{"formula": "rock-salt lanthanum monophosphide", "xc": "HSE06 + SOC", "undoped Seebeck coefficient (300 K) [μV/K]": -120, "undoped Seebeck coefficient (600 K) [μV/K]": -85, "undoped Seebeck coefficient (900 K) [μV/K]": -59}
{"formula": "LiPdAlF6", "sg": "P-31c", "case": "at a temperature of 600 K", "xc": "r2SCAN", "lattice thermal conductivity [W/(m K)]": 3.2, "isotopically pure lattice thermal conductivity [W/(m K)]": 3.2, "lattice thermal conductivity in 100 nm grains [W/(m K)]": 2.7, "lattice thermal diffusivity [mm²/s]": 0.88, "isochoric heat capacity [MJ/(m³ K)]": 3.58, "heat capacity weighted anharmonic linewidth percent of frequency": 7.3}